DFT results

Sc3Ru2Ni (P4/mmm), Mn substituting for Ni, 1 in 4 | r²SCAN | average DOS within approximately ±0.4 eV of the Fermi level 0.470 states/eV per atom | spin polarisation near the Fermi level -4.77 % | total spin moment m$_s$ of the cell 3.592 μ_B | maximum site-projected spin moment 3.892 μ_B
GaIr$_3$Y$_2$ (R$\bar{3}$m, #166), neutral Y on the Ga site (YGa), supercell of 48 atoms | PBEsol | average DOS within approximately ±0.4 eV of the Fermi level 0.620 states/eV per atom
Ge$_2$LaMgRh (I$\bar{4}$m2, #119), Ba dopant on a La site (BaLa), substitution level 1/5 | HISS | average DOS within approximately ±0.4 eV of the Fermi level 0.374 states/eV per atom
AgCu6 (R-3), Pt substituting for Ag, 1 in 4 | r²SCAN+SOC | average DOS within approximately ±0.4 eV of the Fermi level 0.304 states/eV per atom
D019 Co$_3$Mo | WC | average DOS within approximately ±0.4 eV of the Fermi level 0.904 states/eV per atom | spin polarisation near the Fermi level -0.97 % | maximum site-projected spin moment 0.322 μ_B
B11 AuTi (P4/nmm, #129), As dopant on an Au site (AsAu), substitution level 1/16 | r²SCAN+SOC | average DOS within approximately ±0.4 eV of the Fermi level 0.543 states/eV per atom
PtTa$_8$ (Fmmm, #69), Ti dopant on a Ta site (TiTa) (next to 8 Ta), substitution level 1/32 | r²SCAN+D3(BJ) | average DOS within approximately ±0.4 eV of the Fermi level 0.874 states/eV per atom
Ti5V2C3 (R-3m) | r²SCAN | average DOS within approximately ±0.4 eV of the Fermi level 0.796 states/eV per atom